First-principles data

| formula | symmetry | case | theory | result |
|---|---|---|---|---|
| Gd2Ti2O7 (110) | Cmc21, No. 36 | terminated by O over Ti | r²SCAN | shift of the outer O atoms toward the vacuum, relative to the slab midplane 0.34 Å |
| Pt2RhS6 | C2/m | - | r²SCAN+rVV10 | monolayer WF 6.46 eV; single-layer total magnetization 0.99 μB per formula unit; overall nucleus-to-nucleus thickness of the 2D sheet 2.54 Å; stacking period per layer in the parent crystal 5.29 Å; shortest interatomic distance between layers 3.46 Å |